{"formula": "Li2FeO3", "sg": "Cc, No. 9", "xc": "r2SCAN+U", "energy of formation [eV/atom]": -1.82}
{"formula": "RbRu4O8", "sg": "I4/m, No. 87", "xc": "r2SCAN+rVV10", "largest atomic moment [μB]": 0.80, "magnetisation [T]": 0.00, "size of the spin polarisation at Fermi level [%]": 0.0, "lead of parallel spins over the best other order [meV per magnetic atom]": -58}
{"formula": "Ce4U3O12", "sg": "P-3m1, No. 164", "xc": "r2SCAN+U", "computed band gap [eV]": 0.77}
{"formula": "Na3CuGe4", "sg": "Pmmn, No. 59", "xc": "GGA-PBE", "net moment [μB/atom]": 0.00}
{"formula": "K2Mn3S4", "sg": "Pccm", "xc": "r2SCAN+rVV10", "energy of formation [eV/atom]": -1.12}
{"formula": "Pb3CdO4Br2", "sg": "I-4m2", "xc": "r2SCAN+rVV10", "volume [Å³/atom]": 21.4}
{"formula": "M'-type GdTaO4", "xc": "r²SCAN", "density [g/cm³]": 8.81, "energy above competing phases [meV/atom]": -63, "cohesive energy [eV/atom]": 7.40}
{"formula": "LiMg2H5", "sg": "Cmcm", "xc": "r²SCAN", "density [g/cm³]": 1.16, "energy above competing phases [meV/atom]": 30, "cohesive energy [eV/atom]": 2.37}
{"formula": "TlF", "sg": "P4/nmm, No. 129", "xc": "r2SCAN+rVV10", "computed excess of a free layer's least direct gap over its band gap [eV]": 0.05, "depth of a free layer's highest filled level below the vacuum's [eV]": 6.11, "step in the vacuum level across a free layer [eV]": 0.00, "computed excess of a free layer's band gap over the crystal's [eV]": 0.89, "net moment of a free layer [μB per nm²]": 0}
{"formula": "IrAsTe", "sg": "P2_13, No. 198", "xc": "r²SCAN", "density [g/cm³]": 10.98, "energy above competing phases [meV/atom]": -52, "cohesive energy [eV/atom]": 4.59, "lab value": "IrAsTe (pyrite type, Pa-3): density = 11.19 g/cm³ (298 K, X-ray density)"}
{"formula": "KNbVF6", "sg": "Pmmm", "xc": "r2SCAN+U+rVV10", "energy of formation [eV/atom]": -2.99}
{"formula": "Cs2PbMgBr6", "sg": "Fm-3m, No. 225", "xc": "r2SCAN+rVV10", "volume [Å³/atom]": 35.2}
{"formula": "LiAgCrF6", "sg": "C2, No. 5", "case": "start: HSE06", "xc": "spin-polarised G0W0 from HSE06", "margin from the conduction edge up to the lowest empty d level by G0W0 from HSE06 [eV]": 0.00}
{"formula": "Hf2Ir2Sn", "sg": "P4/mbm", "xc": "GGA-PBE", "net moment [μB/atom]": 0.00}
{"formula": "BaCu2Se2", "sg": "I4/mmm, No. 139", "xc": "r2SCAN+rVV10", "energy of formation [eV/atom]": -1.04}
{"formula": "Rb2CuInCl6", "sg": "Cc, No. 9", "case": "ISPIN = 1", "xc": "HSEsol", "volume [Å³/atom]": 26.2}